First-principles data

r²SCAN gives the (123) surface of TlBC4N4 [I41/a] a surface formation energy of 0.1 J/m².

r2SCAN+rVV10 gives alpha-CsSO2F an energy separation to the next conduction band at the CBM of 0.23 eV, a closest approach in energy of the top valence band to the next lower band around the VBM of 0.00 eV, a minimum eigenvalue of the hole effective-mass tensor of 6.64 m_e, a highest hole effective mass in any crystal direction of 10.18 m_e, an abs(Ev↑ − Ev↓) of 0.00 eV and a splitting between the top two valence bands at the VBM of 0.34 eV.